TiPt2TeSSe4, isolated sheet by GGA-PBE → conduction band minimum below the vacuum level 4.6 eV
Si3H, isolated sheet, with F for the outermost H by PBE0@PBE → conduction band minimum below the vacuum level 5.1 eV
ordered MoS0.5Se1.5 (#8), isolated sheet, 3 layers by r2SCAN+rVV10 (remark: doubtful) → conduction band minimum below the vacuum level 3.9 eV
2H-AlP(10-10) surface, 10.0 Å film by AM05 → conduction band minimum below the vacuum level 3.8 eV
3C-SiC(110) surface (#216), 12.3 Å film, hydrogen-capped by r²SCAN → conduction band minimum below the vacuum level 3.1 eV
BaCd2SbBi (P3m1), (11-20) surface, 4.9 Å film by GGA-PBE → conduction band minimum below the vacuum level 3.0 eV
SiO2 (I-4), (110) surface, 12.5 Å film by HSE06@PBE → conduction band minimum below the vacuum level 3.9 eV [experimental value: SiO2 (phase not stated): electron affinity 0.9 eV]
cubic SbNa3 (Fm-3m), (110) surface, 8.0 Å film by r²SCAN → conduction band minimum below the vacuum level 3.3 eV [experimental value: SbNa3 (P63/mmc): electron affinity 2.1 eV]